DFT results

We ran ωB97M-V//ωB97X-D3(BJ) on the gas-phase dissociation GeH3Me → GeH2Me + H (remark: not checked against measurements) and found that its bond dissociation energy at 0 K is 3.57 eV.
We ran B2GP-PLYP-D3(BJ)//ωB97X-D3(BJ) on the gas-phase dissociation CoCl2(py) → CoCl(py) + Cl (py: pyridine) (remark: not checked against measurements; spin-contaminated) and found that its bond dissociation energy at 0 K is 3.54 eV.
When the gas-phase dissociation ZnCl2(OMe2) → ZnCl2 + Me2O is calculated with r2SCAN-D4//ωB97X-D3(BJ) (remark: not checked against measurements), the bond dissociation energy at 0 K is 0.73 eV.
When Ir(CO)(N$_2$) → Ir(CO) + N$_2$ (gas phase) is calculated with r2SCAN-D4//ωB97X-D3(BJ) (remark: not checked against measurements), the bond dissociation energy at 0 K is 1.30 eV.
When the gas-phase dissociation ZnCl(dmp) → ZnCl + dmp (dmp: 3-dimethylaminopropyl) is calculated with PBE0-D3(BJ)//ωB97X-D3(BJ) (remark: not checked against measurements), the bond dissociation energy at 0 K is 3.44 eV.
We ran r2SCAN-D4//ωB97X-D3(BJ) on the gas-phase dissociation BMe2(OH) → BMe2 + OH (remark: not checked against measurements) and found that its bond dissociation energy at 0 K is 6.11 eV.
We ran r2SCAN-D4//ωB97X-D3(BJ) on the gas-phase dissociation FeCpCl(CO) → FeCpCl + CO (remark: not checked against measurements; a ground state's spin is unsure) and found that its bond dissociation energy at 0 K is 0.99 eV.
We ran PBE0-D3(BJ)//ωB97X-D3(BJ) on the gas-phase dissociation Sn(OH)(OiPr) → Sn(OH) + OiPr (remark: not checked against measurements) and found that its bond dissociation energy at 0 K is 3.44 eV.
When the gas-phase dissociation SiMe3(SH) → SiMe3 + SH is calculated with B2GP-PLYP-D3(BJ)//ωB97X-D3(BJ) (remark: not checked against measurements), the bond dissociation energy at 0 K is 3.98 eV.
When the gas-phase dissociation ZnMe(OCH2CF3) → Zn(OCH2CF3) + CH3 is calculated with r2SCAN-D4//ωB97X-D3(BJ) (remark: not checked against measurements), the bond dissociation energy at 0 K is 3.02 eV.
We ran B2GP-PLYP-D3(BJ)//ωB97X-D3(BJ) on the gas-phase dissociation SiMeI2 → SiMeI + I (remark: not checked against measurements) and found that its bond dissociation energy at 0 K is 2.01 eV.
We ran CCSD(T)//ωB97X-D3(BJ) on the gas-phase bond fission of SiH$_3$SiH yielding Si(SiH$_3$) + H (remark: not checked against measurements) and found that its bond dissociation energy at 0 K is 3.19 eV.